Computed values

Calculations on ZrPaSrNaO<sub>6</sub> (R3, rhombohedral) with HSE yield a computed min. direct gap of 5.49 eV and a computed electronic band gap E<sub>g</sub> with SOC included of 5.16 eV.
With r²SCAN, we obtain for Ti<sub>9</sub>PtO<sub>20</sub> (P2<sub>1</sub>2<sub>1</sub>2, orthorhombic) a volume of 10.3 Å³/atom.
With r²SCAN, we obtain for ZrHgO<sub>3</sub> (Pnma, orthorhombic) a heat of formation of -2.29 eV/atom.
With r²SCAN, we obtain for ordered Ti<sub>3</sub>Ge<sub>0.5</sub>Si<sub>0.5</sub> (110) (P-4, tetragonal) a work function Φ of 3.69 eV.
Calculations on the (100) surface of AlGe14Si (F-43m) with r²SCAN yield an adsorption energy of the undissociated NH<sub>3</sub> molecule with the r²SCAN meta-GGA of -0.90 eV.
With r²SCAN, we obtain for CaCu5-type Ni<sub>5</sub>Th a G-modulus of 71 GPa and an elastic modulus (E) of 187 GPa.
With HSE, we obtain for Ti<sub>7</sub>O<sub>11</sub>N<sub>2</sub> (C2/m, monoclinic) a heat of formation of -2.89 eV/atom.
Calculations on HgBiF<sub>8</sub> (P-1, triclinic) with HSE06+D3 yield a volume of 16.7 Å³/atom.